First-principles data

When A15 V3Ge is calculated with PBE+D3, the formation energy is -0.38 eV atom⁻¹. In experiments on V3Ge (Pm-3n), the formation enthalpy is -141.2 kJ/mol (cubic, 298 K).